C19H11NO2RuS (space group P-1)
functional: r2SCAN+rVV10
conduction-band effective mass 27° off the bc-plane normal: 4.7 m0
m_e* at 9° from [1−11]: 5.3 m0
m_e* at 16° from [011]: 10 m0

rubidium molybdenyl iodate (space group Pna21)
functional: r2SCAN
m_e* along c: 1.1 m0
m_e*[010]: 26 m0
effective electron mass in the a direction: 46 m0

AgPbSbS3 (space group P21/c)
functional: r2SCAN
m_e* at 10° from [101]: 0.34 m0
electron effective mass in a direction tilted 23 degrees from the a axis: 0.59 m0
m_e*[010]: 0.66 m0

CuCoIrO6 (space group P31c)
functional: r2SCAN+U
conduction-band effective mass parallel to the ab plane: 2.9 m0
m_e* along c: 9.2 m0

K2CeSnSe4 (space group P2/m)
functional: r2SCAN+rVV10
m_e*[010]: 14 m0

CsSm(SeO3)2 (space group C2/c)
functional: r2SCAN
conduction-band effective mass 16° off the bc-plane normal: 0.95 m0
electron effective mass in a direction tilted 16 degrees from the c axis: 4.2 m0
m_e*[010]: 5.4 m0

Bi3Mn2O7 (space group P21)
functional: r2SCAN+U
m_e*[010]: 0.82 m0
effective electron mass in the a direction: 0.88 m0

gallium telluride (space group R-3m)
functional: r2SCAN+rVV10
conduction-band effective mass parallel to the ab plane: 0.24 m0
m_e* along c: 0.26 m0

K5AtO6 (space group C2/m)
functional: r2SCAN
electron effective mass at 12° from the normal to the ab plane: 0.69 m0
m_e*[010]: 0.86 m0
electron effective mass in a direction tilted 12 degrees from the a axis: 0.88 m0

Cs2SbCl4F2 (space group P-1)
functional: r2SCAN+rVV10
m_e* at 5° from [01−1]: 2.1 m0
m_e* at 5° from [011]: 29 m0

C14H14Cl2N4O4 (space group P21/c)
functional: r2SCAN+rVV10
m_e*[010]: 1.4 m0

C17H12F3NO2 (space group P-1)
functional: r2SCAN+rVV10
m_e* at 19° from [101]: 5.8 m0
electron effective mass in a direction tilted 21 degrees from the a axis: 7.3 m0
m_e*[010]: 14 m0

BaAu2GeS4 (space group I222)
functional: r2SCAN+rVV10
effective electron mass in the a direction: 0.27 m0
m_e*[010]: 0.35 m0
m_e* along c: 0.42 m0

TlMgScCl6 (space group P-31c)
functional: r2SCAN+rVV10
conduction-band effective mass parallel to the ab plane: 7.2 m0
m_e* along c: 4.4 m0

CaLaAgSe3 (space group Cmcm)
functional: r2SCAN+rVV10
effective electron mass in the a direction: 0.55 m0
m_e* along c: 1.5 m0
m_e*[010]: 2.1 m0

Sr2Al3O6F (space group P-1)
functional: r2SCAN
m_e* at 6° from [01−1]: 0.44 m0
m_e* at 11° from [011]: 0.45 m0
conduction-band effective mass 13° off the bc-plane normal: 0.47 m0

RaP3 (space group C2/m)
functional: r2SCAN+rVV10
m_e*[010]: 0.31 m0
electron effective mass in a direction tilted 4 degrees from the c axis: 0.48 m0
conduction-band effective mass 4° off the bc-plane normal: 1.0 m0

magnesium chloride diammoniate (space group C2/m)
functional: r2SCAN+rVV10
m_e*[010]: 0.41 m0
electron effective mass in a direction tilted 4 degrees from the a axis: 0.42 m0
electron effective mass at 4° from the normal to the ab plane: 0.43 m0

FrAgPS3 (space group C2/m)
functional: r2SCAN+rVV10
m_e*[010]: 0.29 m0
electron effective mass in a direction tilted 5 degrees from the c axis: 0.45 m0
conduction-band effective mass 5° off the bc-plane normal: 4.8 m0

Fr2Tl3Cl5 (space group C2/m)
functional: r2SCAN+rVV10
m_e*[010]: 0.56 m0
electron effective mass in a direction tilted 2 degrees from the c axis: 1.0 m0
conduction-band effective mass 2° off the bc-plane normal: 3.1 m0

YH2Br (space group P-3m1)
functional: r2SCAN+rVV10
conduction-band effective mass parallel to the ab plane: 0.94 m0
m_e* along c: 0.96 m0

Ca2MnO4 (space group Cmce)
functional: r2SCAN+U
m_e* along c: 0.31 m0
m_e*[010]: 0.31 m0

palmierite-type potassium strontium sulfate
functional: r2SCAN
conduction-band effective mass parallel to the ab plane: 0.51 m0
m_e* along c: 0.52 m0

Np2O2Se (space group P-3m1)
functional: r2SCAN
conduction-band effective mass parallel to the ab plane: 1.2 m0
m_e* along c: 3.4 m0